Simulation summary

Formula	Space group	System	Method	Remark	Result	lab value
orthorhombic Hg2MgSeTe2	Immm	-	HSEsol	-	calculated band gap 0.0 eV	-
InSiO3	P-31m	on the lattice of InGeO3	r²SCAN	-	harmonic average of the effective mass of holes over crystal directions 1.056 m0; Voigt–Reuss–Hill shear modulus 55.69 GPa; Hill-averaged Young's modulus 138.4 GPa; single-crystal elastic constant C11 204.1 GPa; single-crystal elastic constant C12 67.73 GPa	-
WRhNi2	I4/mmm	-0.5% biaxial strain in the (100) plane	r²SCAN	-	mean atomic volume 12 Å3/atom	-
tetragonal InAlSe2 (indium aluminum selenide)	I-42d	under an applied pressure of 1 GPa	r²SCAN	-	mean atomic volume 27 Å3/atom	-
alpha-oxygen (O)	-	ε = +2% along [010], all other strain components zero	BEEF-vdW	doubtful: a control may not isolate what it is meant to, or may not be quite as described	strain energy Es 3.401 meV atom⁻¹; σ (uniaxial, tension positive) -0.053 GPa	-
orthorhombic P2SiZn	Aem2	in the unit cell of ZnGeP2	GW (G₀W₀@PBEsol)	-	calculated band gap 0.9 eV	unstrained P2SiZn (chalcopyrite, I-42d): band gap = 2.1 eV
tetragonal CsRbOsO4 (cesium rubidium osmium oxide)	I-4	-	HSE	-	ΔEf -1.3 eV atom⁻¹	-
wurtzite-derived N3PZn2	-	-1% biaxial strain parallel to (001)	HSE	-	mean atomic volume 10 Å3/atom	-
Ti4GeC2P	P-6m2	-	r²SCAN	-	ΔEf -1.0 eV atom⁻¹	-
monoclinic MgO16P4Si2Zn	C2/m	-	WC	-	calculated band gap 4.4 eV	-
Ga4Al3InAs6Bi2	Cm	-	r²SCAN	-	mean atomic volume 26 Å3/atom	-
cubic Sc2Ni2Se7 (scandium nickel selenide)	Fd-3m	-	GGA-PBEsol	-	DOS within ~0.4 eV of EF 0.406 states/eV per atom	-